First-principles data

Q: What does DFT (PBEsol) give for TaMnPd6 (P4/mmm) (at 10 GPa)?
A: The magnetic moment per atom is 0.56 Bohr magnetons per atom.

Q: What does r2SCAN meta-GGA give for Mn5Ni (Amm2) (+1% uniaxial strain along [010])?
A: The unit-cell edge length a is 3.930 Å, the cell parameter along the b axis is 2.474 Å, the c is 12.85 Å, the D_calc is 8.862 g cm⁻³, the average nearest-neighbor distance is 2.414 Å and the shortest Mn–neighbor distance in the first coordination shell is 2.401 Å.

Q: What does WC give for InAl5P2As4 (P3m1, no. 156)?
A: The electron band mass is 0.32 m_e.

Task: estimate the HSE06 hybrid DFT result for YAg3Sb2 (P-3m1).
Answer: density of states within about 0.2 eV of the Fermi energy 0.033 states/eV per atom

Q: What does DFT (PBEsol) give for MoNb (Pm-3m, no. 221)?
A: The ΔEf is -0.13 eV/atom.

Task: estimate the r2SCAN meta-GGA result for NiPdCo2Ru4 (Amm2, no. 38) (using the Fe4Co2PdNi cell parameters) (remark: doubtful: it relaxed to a cell whose proportions differ from the given one's by over 8%).
Answer: magnetic moment per atom 0.54 Bohr magnetons per atom

Task: estimate the DFT (PBEsol) result for FeCoPtNi (Pmmm).
Answer: unit-cell edge length a 3.585 Å, cell parameter along the b axis 3.607 Å, c 3.686 Å, D_calc 12.84 g cm⁻³ and average nearest-neighbor distance 2.543 Å

Q: What does r2SCAN meta-GGA give for BaGaO3 (Pm-3m)?
A: The incompressibility is 144 GPa.

Q: What does RPA@r²SCAN give for NbIr2Co (P4/mmm)?
A: The ΔEf is -0.47 eV/atom.

Q: What does DFT (PBEsol) give for Pb2Sn7Si5 (R3m, no. 160)?
A: The ΔEf is 0.22 eV/atom.

Task: estimate the PET-OMat-S (machine-learned potential) result for NiCuAl4 (P3m1).
Answer: G_VRH 40.11 GPa, Young's modulus (Voigt–Reuss–Hill average) 106.8 GPa, C11 142.5 GPa, C12 75.69 GPa, C13 81.84 GPa and C33 204.3 GPa

Task: estimate the r2SCAN meta-GGA result for CuPt5 (Amm2, no. 38).
Answer: D_calc 19.32 g cm⁻³, average nearest-neighbor distance 2.683 Å, unit-cell edge length a 4.619 Å, cell parameter along the b axis 2.731 Å, c 14.16 Å and shortest interatomic distance involving Pt 2.650 Å